Simulation summary

When Al4Ti3O12 (R3m) (NSP calculation) is calculated with r²SCAN+U, the formation energy per atom is -3.20 eV per atom.
When Cs23Ca3GdNi4F48 (Cm) is calculated with r²SCAN+U, the formation energy per atom is -2.89 eV per atom.
When ZrTi2C (I4/mmm) is calculated with DFT (r2SCAN), the formation energy per atom is -0.45 eV per atom.
When RhVS4 (P41) is calculated with r²SCAN+rVV10, the formation energy per atom is -0.78 eV per atom.
We ran DFT (r2SCAN) on Mg4VO5 (R-3m) and found that its formation energy per atom is -2.82 eV per atom.
We ran r²SCAN+rVV10 on ordered In0.25Al0.75Bi (P-43m) and found that its formation energy per atom is 0.01 eV per atom.
We ran DFT (r2SCAN) on Sr3Ca2HgO6 (C2/m) (NSP calculation) and found that its formation energy per atom is -2.60 eV per atom.
We ran DFT (r2SCAN) on Na2LiNb2O6 (C2/m) and found that its formation energy per atom is -2.55 eV per atom.
We ran DFT (r2SCAN) on TaW2Ge (P4/nmm) and found that its formation energy per atom is -0.01 eV per atom.
We ran r²SCAN+U on Ti2GeO5 (P2_1/c) and found that its formation energy per atom is -2.80 eV per atom.
When BaSbS3 (P2_1/c) is calculated with vdW-DF-cx, the formation energy per atom is -1.10 eV per atom.
When AlZrMoS5 (Imm2) is calculated with r²SCAN+rVV10, the formation energy per atom is -1.33 eV per atom.